Simulation summary

At the HSE06 level, CaCrP2O7 (P-1) shows a computed direct band gap of 4.19 eV.

According to r²SCAN, Ca2Pt7AlAs3 (I-4m2) has a volume-normalised absorption cross-section of a small spherical particle in water over 400–700 nm of 18 μm²/μm³ and a volume-normalised absorption cross-section of a small spherical particle in water over 700–1350 nm of 4.2 μm²/μm³.

At the r²SCAN+rVV10 level, Tl2BiInI6 (R3) shows a 5s orbital population per In atom (occupied states) of 1.9, an In 5s-band center vs. VBM (occupied states) of -3.37 eV, a 5p orbital population per In atom (occupied states) of 1.1, a 5p orbital population per I atom (occupied states) of 5.2 and an I 5p-band center vs. VBM (occupied states) of -2.60 eV.

According to r²SCAN, MgZrIrGa (F-43m) has a minimum Mg–Ga interatomic distance of 2.80 Å, a minimum Mg–Ir interatomic distance of 2.80 Å and a minimum Zr–Ir interatomic distance of 2.80 Å.